| Formula | Space group | System | Method | Remark | Result | expt. |
|---|---|---|---|---|---|---|
| MgAl2O4 | Cmcm | - | r2SCAN+D3(BJ)-ATM | - | static dielectric constant ε<sub>0</sub> 13.7 | MgAl2O4 (spinel, Fd-3m): static permittivity = 8.4 (single crystal, 100 Hz to 100 kHz) |
| InPd<sub>4</sub>Au | P3m1 | - | DFT (r2SCAN) | - | crystal density 12.44 g/cm^3; average distance from each atom to its closest neighbor 2.753 angstrom; a 2.930 angstrom; length of lattice vector c 13.24 angstrom; average nearest-neighbor distance at the 12-coordinate Pd site 2.855 angstrom | - |
| SnHfO<sub>4</sub> | I4<sub>1</sub>/a | - | PET-OMat-S (machine-learned potential) | - | average volume per atom 11.6 Å^3/atom | - |
| Pt<sub>2</sub>NbSe<sub>4</sub>Te<sub>2</sub> | C2/m | - | hybrid DFT (HSE06) | - | DOS within ~0.2 eV of E<sub>F</sub> 0.697 states/eV per atom | - |
| Bi<sub>3</sub>Al<sub>3</sub>Cd<sub>2</sub>ZnS<sub>3</sub> | Cm | - | DFT (r2SCAN) | - | average volume per atom 27.7 Å^3/atom | - |
| AlGaN<sub>2</sub> | Pmc2<sub>1</sub> | (001) biaxial strain, ε = -2% | DFT (r2SCAN) | - | longest N–neighbour distance in the first coordination sphere 1.956 angstrom; (001) out-of-plane strain 0.995 % | - |
| SnAg<sub>2</sub>BaTe<sub>4</sub> | I222 | - | DFT (r2SCAN) | - | crystal density 5.846 g/cm^3; average distance from each atom to its closest neighbor 2.836 angstrom; a 7.595 angstrom; lattice constant b 8.241 angstrom; length of lattice vector c 8.915 angstrom; average nearest-neighbor distance at the 2-coordinate Te site 2.738 angstrom | - |
| B<sub>7</sub>P<sub>2</sub>As<sub>3</sub>Sb<sub>2</sub> | R3m | - | DFT (PBEsol) | - | lowest optical phonon frequency at Γ (imaginary shown as negative) 64.52 1/cm; average electronic part of the relative permittivity 10.30; average lattice thermal conductivity at 300 K 161.0 W/(m·K); lattice thermal conductivity κ<sub>⊥</sub> (normal to c) at 300 K 215.9 W/(m·K); average κ<sub>L</sub> at 300 K (isotopically pure) 181.5 W/(m·K); long-wavelength refractive index n<sub>∞</sub> averaged over polarisation directions 3.209 | - |
| AlCuIr<sub>2</sub> | Fm-3m | - | DFT (r2SCAN) | - | crystal density 14.98 g/cm^3; average distance from each atom to its closest neighbor 2.576 angstrom; a 5.949 angstrom; average nearest-neighbor distance at the 8-coordinate Ir site 2.576 angstrom | - |
| Ba2SrPbSe4 | P2/m | +2.25% biaxial strain in the (001) plane | DFT (PBEsol) | without LO-TO splitting | highest Γ-point phonon frequency 139 1/cm | - |
| CaCuSi3 | I4mm | - | DFT (PBEsol) | - | compression modulus 92 GPa | - |
| 3C-SiC | F-43m | -0.5% biaxial strain in the (111) plane | CAM-B3LYP | - | lowest optical phonon frequency at Γ (imaginary shown as negative) 821.6 1/cm | - |
| kesterite Cu2ZnSnSe4 | I-4 | +3% shear strain between [110] and [001] | r2SCAN+D3(BJ) | - | strain energy 2.415 meV atom⁻¹; tangential stress 1.135 GPa | - |
| Pt<sub>2</sub>Rb<sub>3</sub>KH<sub>4</sub> | P-4m2 | -2.4% uniaxial deformation along [100], cell otherwise fixed | hybrid DFT (HSE06) | - | calculated direct band gap 2.868 eV | - |
| TiZrSSe3 | P3m1 | - | rVV10 | - | average volume per atom 23.6 Å^3/atom | - |
| Au<sub>2</sub>KRbSeS | Amm2 | - | DFT (PBEsol) | - | average volume per atom 29.5 Å^3/atom | - |
| O3-sodium cobalt oxide | R-3m | (0001) biaxial strain, ε = -1% | AM05+U | - | calculated direct band gap 2.446 eV | - |
| Ga<sub>2</sub>InP<sub>3</sub> | P3m1 | (0001) biaxial strain, ε = -1.6% | DFT (PBEsol) | - | average volume per atom 21.3 Å^3/atom | - |
| SnMn<sub>2</sub>Te<sub>4</sub> | Cmmm | - | AM05 | not the ground state | net magnetization 0.00 μB per atom | - |
| Ti<sub>2</sub>VSiC<sub>4</sub> | P3m1 | - | WC | - | ΔH<sub>f</sub> -0.09 eV/atom | - |
| TiCu<sub>2</sub>Au<sub>2</sub>S<sub>4</sub> | I-42m | - | DFT (PBEsol) | - | average volume per atom 18.7 Å^3/atom | - |
| Al<sub>5</sub>Ga<sub>3</sub>Sr<sub>2</sub> | P-4m2 | - | DFT (r2SCAN) | - | calculated bandgap 0.00 eV | - |
| SnCGeSi<sub>5</sub> | Pmm2 | sheared by +2.25% between the [001] and [010] axes | DFT (PBEsol) | - | lowest optical phonon frequency at Γ (imaginary shown as negative) 66.14 1/cm | - |
| MgSbO<sub>2</sub>F | P2<sub>1</sub>/m | +2% uniaxial deformation along [001], cell otherwise fixed | vdW-DF | - | strain energy 2.037 meV atom⁻¹; uniaxial stress (+ tensile, − compressive) 2.092 GPa | - |